The reaction Al(CF3COO)* + 2 F* → Al vacancy + AlF2(CF3COO)(g) at a top Al atom (originally bonded to 6 F) on α-AlF3(01-12) at its sixfold-coordinated site (periodic surface cell, 1.92 nm² in area) was studied in RPBE//r2SCAN+rVV10 (remark: not checked against measurements), where its ΔE_des of the etch product equals 3.61 eV. The reaction In(OH)* + 2 F* → In vacancy + InF2(OH)(g) at a top In atom (originally bonded to 3 O and 3 F) on In2O3(111) (bixbyite, Ia-3, fluorinated surface, 3.4 F/nm²) (periodic surface cell, 1.78 nm² in area) was studied in RPBE//r2SCAN+rVV10 (remark: not checked against measurements), where its ΔE_des of the etch product equals 3.91 eV.